1. a single Co adatom on Cu(100) with Zn in a quarter of its top layer: transition-state theory on r2SCAN+rVV10 (remark: not checked against measurements; the added element's arrangement is assumed) rate per path of hopping in the easiest direction (25 °C) 25 s⁻¹, rate per path of hopping in the easiest direction (100 °C) 4300 s⁻¹, rate per path of hopping in the easiest direction (250 °C) 1.6e+06 s⁻¹, rate per path of hopping in the easiest direction (400 °C) 4.2e+07 s⁻¹